- rocksalt MgO/BeO (001) superlattice, 4 and 2 cation planes in turn, stress-free, space group Pmn21, pseudocubic axes a ≤ b: LDA (remark: not checked against measurements; the rock-salt cell is probably only metastable) average polar shift of Mg in the a direction 0.117 Å, site-averaged Mg polar displacement δ_b 0.117 Å, site-averaged Mg polar displacement δ_c 0.000 Å, ionic polarisation using formal charges 54.5 μC cm⁻²
- S substituting for Ir at the metastable form of the coincidence interface of IrAl(110) with O-terminated α-quartz SiO2(0001), interfacial solute density of one atom per 1.27 nm², 10:6 surface cells in coincidence at 0°, SiO2 side strained by 1.4% and -0.6%: PBEsol (remark: not checked against measurements; an idealized interface, with no sites tried inside the SiO2; the partner has distorted; the clean interface may be only metastable) solute segregation energy to the energetically preferred site from a substitutional site in bulk IrAl (negative if bound) -4.49 eV
- the gas-phase ion-pair formation e⁻ + GeCl(NMe2) → GeCl⁺ + NMe2⁻ + e⁻: B2GP-PLYP-D3(BJ)//ωB97X-D3(BJ) (remark: not checked against measurements) thermochemical threshold E_th(0 K) 10.28 eV
- baddeleyite-type HfO2, Co interstitial defect (Co_{i}), charge +2, spin 1/2, about Ci symmetry, nucleus: Hf with 7 O at 2.02 to 2.27 Å, 4.69 Å from the atom with the most spin, mean of 2 alike: DD-PBE0 on HSE06 geometries ∫(ρ↑ − ρ↓) dV over the atom's Voronoi cell 0.002 electrons
- H2(ads) on Cl-precovered Ru(0001) with an Cl areal density of 6.9 × 10^14 cm⁻², supercell area of 1.02 nm²: rev-vdW-DF2 (remark: this method missed its lab check on clean surfaces; it may split as it lands; it binds differently on the clean surface) adsorption energy relative to that on the clean surface (positive = destabilized) 0.47 eV
- monoclinic (P21/c) HfO2 with Ga on 12.5% of the cation sites and Ta on 12.5% of the cation sites, stress-free, one quasi-random Hf24Ga4Ta4O64 cell: r2SCAN (remark: not checked against measurements) mean electronic dielectric constant 4.64
- CrCl3⁺ formation from gas-phase CrCl4 (e⁻ + CrCl4 → CrCl3⁺ + Cl + 2e⁻): r²SCAN-D4//ωB97X-D3(BJ) (remark: not checked against measurements) thermochemical threshold E_th(0 K) 12.73 eV
- gas-phase protolysis Ir(MeCp)(cod) + CH3OH → Ir(CH3O)(cod) + MeCpH, MeCpH: 1-methylcyclopentadiene, cod: 1,5-cyclooctadiene: PBE0-D3(BJ)//ωB97X-D3(BJ) (remark: the same calculation in ωB97M-V missed its lab check on transition metals' reaction enthalpies) enthalpy change of the reaction at 298 K 187.5 kJ/mol
- α-cristobalite SiO2(101) slab carrying 4.9 NH2 per nm² of surface, surface N atom (bonded to 2 H and Si; 0.4 Å below the surface's top heavy atom; one of 4 alike): PBEsol ΔSCF on r²SCAN+rVV10 geometries (remark: its lab check passed, but had no case like this; one of several forms of this termination; the surface is metastable, as it has a lower form) E_B(N 1s) (E_vac = 0, calibrated to one experimental line) 403.07 eV
- HBr attack on an InCl2(H2O)-SbH2 cluster representing InSb with In–Sb bond rupture in aqueous medium, extra explicit H2O: 3, etchant: 1 mol/L, preassociated, pathway: metal binds incoming ligand first: PBE0-D3(BJ)/SMD//B3LYP-D4 (remark: this method missed its lab check; includes the metal's uptake of water; the metal may hold too few waters) ΔG of the product complex vs. separated reactants (25 °C) 27.0 kJ/mol
- (Ga, V)-codoped t-Hf0.5Zr0.5O2 (P42/nmc) with dopants on 9.38% and 9.38% of cation sites, respectively, zero stress, one Hf13Zr13Ga3V3O64 special quasirandom structure (SQS): r2SCAN (remark: the same calculation in r2SCAN+rVV10 missed its lab check; the tetragonal cell is distorted, and is tetragonal only on average) average low-frequency dielectric constant at constant strain 29.3, lowest principal low-frequency permittivity at constant strain, electronic plus ionic 18.3, intermediate principal clamped static permittivity ε^S 29.9, maximum principal value of the clamped static dielectric tensor (constant strain) 39.7
- fully strained (unrelaxed in-plane) epitaxial Rh layer on Pt(110): r²SCAN+rVV10 (remark: this method missed its lab check on wetting; the slab's magnetism may be an artefact) formation energy per atom of monolayer 1 relative to the unstrained bulk metal (negative = wetting) 0.12 eV, layer 2 addition energy per atom, relative to the equilibrium bulk metal 0.17 eV, layer 3 addition energy per atom, relative to the equilibrium bulk metal 0.09 eV, energy per unit area to cover the bare substrate with one monolayer taken from the bulk metal 0.17 J/m^2, binding energy per atom of the first monolayer relative to free atoms (positive = bound) 5.67 eV, overlayer-to-subsurface energy difference per atom, E_sub − E_surf, for the first ML capped by one substrate layer -0.09 eV
- free-standing (100) slab of monoclinic (P21/c) Hf0.5Zr0.5O2 with 6 cation layers, ordered in alternate Hf and Zr planes, both in-plane lattice constants strained by +1.5%, zero adsorbate coverage: HSE06 on r²SCAN+rVV10 geometries (remark: not checked against measurements; the k-mesh can miss a band edge) average bulk-based EA of the two surfaces 3.33 eV
- N at the coincidence interface of Ru(0001) with TiN(001), most stable interstitial site, one solute atom per 1.01 nm², matched at 16:11 surface cells, rotated by 4.3°, TiN strained by 3.1% and -0.2%: r2SCAN (remark: not checked against measurements; an idealized interface, with no sites tried inside the TiN) E_seg vs. interstitial solute in bulk Ru (E_seg < 0: segregation favored) -1.27 eV
- 4H-SiC (P63mc), Al incorporated on the C sublattice (Al_{C}), 4H polytype, C(h) site, q = -1, no phonon-carrier scattering, directionally averaged: HSE06 (partly with r²SCAN force constants) + T-matrix and Boltzmann transport (remark: the same calculation in r2SCAN missed its lab check on dopants that give free carriers; the defect's scattering is probably a little low; from a small supercell, whose images affect the defect strongly) lattice thermal conductivity κ_L (300 K, 1e17 defects/cm³) 470 W/m·K, phononic thermal conductivity at 300 K with 1 × 10¹⁸ defects per cubic centimeter 456 W/m·K, lattice thermal conductivity κ_l (300 K, 1e19 defects/cm³) 376 W/m·K, κ_L at 300 K with 1 × 10²⁰ defects/cm³ 215 W/m·K
- polar orthorhombic (Pca21) HfO2 with In on 3.12% of the cation sites and Nb on 3.12% of the cation sites, fully relaxed, one Hf30InNbO64 SQS, lowest unconstrained polarization switching pathway found for 32 f.u.: PBEsol (remark: not checked against measurements) switching barrier E_b 59.0 meV per formula unit
- an extra H atom in amorphous Ti60Ni40, mean over cells, at the most stable site: r2SCAN (remark: a learned potential made the glass) distance from H to the nearest host atom 1.87 Å, coordination number of H 4
- SnClBr2⁺ formation from gas-phase SnClBr3 (e⁻ + SnClBr3 → SnClBr2⁺ + Br + 2e⁻): PBE0-D3(BJ)//ωB97X-D3(BJ) (remark: not checked against measurements) thermochemical threshold E_th(0 K) 11.33 eV
- amorphous multicomponent oxide with In, Ga and Zn cations in a mole ratio of 1:1:2, O atom (bonded to 1 In, 1 Ga and 2 Zn at 1.81 to 2.16 Å), sample 3, generated by quenching, no defect introduced: LAK on r²SCAN geometries (remark: such values missed their lab check; a learned potential made the glass) ¹⁷O QCC (C_Q) -1.58 MHz
- Sn on Ga's site with added H near the interface of amorphous HfO2 on amorphous InGaZnO4, 6.2 Å into the amorphous InGaZnO4 from interface 1: r2SCAN (remark: one site in one model; one charge is only metastable; the same calculation in HSE06 missed its lab check) E_t − E_v (+2/+1), a-InGaZnO4 2.55 eV
- gaseous LaCl3(NH3), name: amminetrichlorolanthanum: ωB97M-V//ωB97X-D3(BJ) change in cation energy upon geometry optimization from the neutral structure -1.09 eV, energy change on structural relaxation of the anion after vertical electron attachment -0.38 eV
- InGaZnO4 in the amorphous state, O atom (bonded to 1 In and 2 Ga at 1.85 to 2.19 Å), sample 3, generated by quenching, no defect introduced: HSE06 on r²SCAN geometries (remark: such values missed their lab check; a learned potential made the glass) ¹⁷O QCC (C_Q) 4.27 MHz
- reaction VO(NH2)(g) → V(NH2)(g) + O(g): CCSD(T)//ωB97X-D3(BJ) (remark: not checked against measurements; some of this molecule's thresholds have a large triples correction) BDE(0 K) 6.54 eV
- amorphous Si3N4 film surface with NH2 and NH site densities of 4.3 and 4.3 nm⁻², respectively, reaction N-[C4H8O]* + HfI4 → N-HfI3* + [C4H8O]I* at a full inhibitor layer of butanal (bound by butanal → C4H8O*; 0.9 per nm²), 1.16 nm² periodic slab, gas held at 10 Pa: transition-state theory on r²SCAN+rVV10 (remark: not checked against measurements; an unconfirmed saddle; its edge-sharing tetrahedra may be unusually reactive; one patch of a glass that a learned potential made; the slab has a lower form; with estimated vibrations) log10(ν / s⁻¹) of the reaction out of the adsorbed state at 250 °C 13.1, log10 of the surface reaction rate constant relative to the adsorbed state, k in s⁻¹, T = 250 °C 2.0
- the gas-phase reaction Y(iPr-fmd)3 + NH3 → Y(NH2)(iPr-fmd)2 + HiPr-fmd, iPr-fmd: N,N'-diisopropylformamidinato: ωB97M(2)//PBE0-D3(BJ) (remark: not checked against measurements) reaction enthalpy ΔH_r at T = 298 K 129.1 kJ/mol
- Mo(110)-(2×1) with 0.5 ML of O in threefold hollow sites, surface Mo atom (bonded to O and 10 Mo, and to F of the adsorbate; 1.1 Å below the adsorbate-free surface's top heavy atom; one of 4 alike) beside reacted SF6 (split into F3S (on O) and 3 × F (on Mo)), adsorption density 0.89 nm⁻²: r²SCAN+rVV10 (remark: other products may be lower) bond length d(Mo-O) 2.03 Å, minimum bond distance r_min(Mo–Mo) 2.49 Å, Mo-Mo bond length (max) 3.18 Å, r(Mo_surf–F_ads) 2.09 Å
- a-SiCN:H with 39 at.% H (modeled as Si36N22C28H54), reaction Si-N + HBr → Si-Br + H-N of one molecule with one Si-N bond, single representative site, d(Si–N) = 1.77 Å, attacked Si coordination: 1 N + 3 C, leaving N coordination: 3 Si, ∠Si–N–Si = 113° and 119° to the breaking bond: r²SCAN+rVV10 (remark: the glass is a bond-switching model) ΔE_ZPE for the reaction (starting from the free gas and the empty glass) 0.14 eV
- ZrO2:Sb (Pca2₁, 12.5% cation-site substitution, 3.12% of O sites vacant for charge balance), zero stress, one Zr28Sb4O62 special quasirandom structure (SQS): LDA (remark: not checked against measurements; uncertain, as one strain is very soft) Hill average of the bulk modulus, K_H 188 GPa, VRH shear modulus 86 GPa
- MgO (Fm-3m), B on Mg's site, charge -1, atom: O with 1 B at 1.36 Å and 5 Mg at 2.20 to 2.23 Å, 1.4 Å from the defect: HSE06 ΔSCF on r²SCAN geometries (remark: such values missed their lab check) ΔE_B(O 1s) relative to the perfect crystal 1.90 eV
- ZrCl4 on mono-Cl-terminated Ge(100)-(2×1), both dimer atoms carrying one Cl each, intact molecule, surface coverage 0.78 nm^-2: r²SCAN+rVV10 net QTAIM charge of the adsorbate -0.03 e, E_vac(after adsorption) − E_vac(before adsorption) 0.33 eV
- wurtzite AlN with Ca on 8.33% of the cation sites and Ti on 8.33% of the cation sites, (0001) film at +2% biaxial strain, one quasi-random Al40Ca4Ti4N48 cell: r²SCAN+rVV10 density ρ 3.236 g/cm³, effective polar phonon frequency (⊥ c) 595 cm-1, effective polar phonon frequency along c 525 cm-1
- pristine m-WO3(001), ordered monolayer of the alcohol C10H5F17O (R-OH → RO* + H*, R = 1H,1H,2H,2H-perfluorodecyl, H* on a surface anion), surface density 3.69 molecules per nm², 2 in each cell: BEEF-vdW on rev-vdW-DF2 geometries (remark: not checked against measurements; protons moved, so the layer isn't quite the equation's product) reaction energy per molecule relative to the uncoated surface and gas-phase molecules (negative = favorable) -1.72 eV